* Zr4CoGa in P4/mcc, neutral Ga-on-Co antisite, 24-atom cell: r2SCAN density of states within about 0.4 eV of the Fermi energy 1.149 states/eV per atom
* monoclinic Tl2Te3 in C2/m, No. 12, Sb_Te defect (4-fold site), substitution level 1/18: vdW-DF2 (remark: doubtful) substitution energy E_sub 0.05 eV